DFT-r2SCAN gives LaAuGa2 (R-3m) (-3% biaxial strain in the (0001) plane) a lattice strain Δd/d$_{0}$ of the (0001) planes of 3.491 %.
PET-OMat-S (machine-learned potential) gives ZrTa$_{2}$Mo (P4/mmm) a G$_{H}$ of 38.59 GPa, a Young's modulus (Voigt–Reuss–Hill average) of 106.7 GPa, an elastic constant C$_{11}$ of 266.7 GPa, an elastic constant C$_{12}$ of 111.1 GPa, an elastic constant C$_{13}$ of 99.41 GPa and an elastic constant C$_{33}$ of 214.4 GPa.
r2SCAN+D3(BJ)-ATM+SOC predicts that InSb3STe5 (Pm) (on the lattice of BiSb3STe5) has a computed band gap of 0.2 eV.
DFT-PBEsol predicts that In5GaAs6 (P31m) has a formation enthalpy of -0.2 eV per atom.
DFT-r2SCAN predicts that RhCo$_{7}$ (Fm$\bar{3}$m) (on the lattice of RhCu7) has a lowest ω$_{opt}$(Γ) (< 0 if imaginary) of 118.0 1/cm.
DFT-r2SCAN gives TaFe$_{3}$Ni$_{2}$ (Fmm2) a volume per atom of 13 Å³/atom.
PBEsol on HSE06 bands+SOC gives ordered Mg$_{0.75}$Zn$_{0.25}$O (P$\bar{6}$m2) (+1.5% biaxial strain in the (0001) plane) an electron mobility (directional average, 300 K) of 241.9 cm²/Vs, an electron mobility μ$_{n}$ (avg. in strained plane, T = 300 K) of 250.7 cm²/Vs and a μ$_{e}$,⊥(300 K) along the strain-plane normal of 224.3 cm²/Vs.
DFT (LDA) predicts that ScTaP$_{2}$ (R$\bar{3}$m) has a N(E) within ~0.2 eV of E$_{F}$ of 0.376 states/eV per atom and an average electron speed at the Fermi level of 5.109 10⁵ m/s.
DFT (LDA) predicts that Na2YBiTe3Se (Pm) has a computed min. direct gap of 1.457 eV.
DFT-r2SCAN predicts that Pb3HgSnTe5 (R3m, rhombohedral) (remark: without LO-TO splitting) has a maximum zone-center phonon frequency (no LO-TO splitting) of 126 1/cm.
DFT-r2SCAN gives Mg2BeHgZn2Te4S2 (P1) an effective mass of electrons of 0.18 m_e.
DFT-HSE06 predicts that CaPN (P2$_{1}$/m) has a volume per atom of 17 Å³/atom.
HSE06+D3(BJ) gives K2ThBr6 (P-31m) a G$_{H}$ of 3.98 GPa, a Young's modulus (Voigt–Reuss–Hill average) of 10.63 GPa, an elastic constant C$_{11}$ of 21.41 GPa, an elastic constant C$_{12}$ of 9.60 GPa, an elastic constant C$_{13}$ of 5.27 GPa and an elastic constant C$_{33}$ of 16.41 GPa.
DFT-PBEsol predicts that NaLiAg$_{2}$HfS$_{4}$ (P$\bar{4}$2m) (-2% biaxial strain in the (001) plane) has a strain energy per atom of 5.007 meV/atom and an average in-plane stress (tensile positive) of -1.714 GPa.
vdW-DF gives BaSbAs (Amm2) (at 3 GPa) (remark: doubtful) a N(E) within ~0.2 eV of E$_{F}$ of 0.296 states/eV per atom.
LAK predicts that Ba$_{2}$H$_{3}$Br (P$\bar{3}$m1) has a formation enthalpy of -1.2 eV per atom.
DFT (LDA) gives MgTlBiCl$_{6}$ (P312) a computed min. direct gap of 3.518 eV.
LDA (VWN) predicts that CoNi$_{4}$Al$_{5}$ (P4/mmm) has a N(E) within ~0.2 eV of E$_{F}$ of 0.456 states/eV per atom.
DFT-r2SCAN predicts that silicon disulfide (P3$_{2}$21) has an ε(0) of 8.
DFT-HSE06 predicts that LuCuSi (P6$_{3}$mc) (+3% biaxial strain in the (0001) plane) has a computed band gap of 0.0 eV.
r2SCAN+D3(BJ) predicts that ordered W$_{0.5}$Mo$_{0.5}$Se$_{0.25}$S$_{1.75}$ (P1) has an average distance d$_{avg}$ from S to the 3 nearest atoms of 2.403 Å.
DFT-HSE06 predicts that NbWVC3 (Cm) has a computed band gap of 0.0 eV.
HSEsol predicts that MnRh$_{2}$Ga (Fm$\bar{3}$m) has a computed band gap of 0.0 eV.
evGW0@r2SCAN predicts that ordered In$_{0.8}$Al$_{0.2}$Sb (I$\bar{4}$) has a computed min. direct gap of 0.714 eV.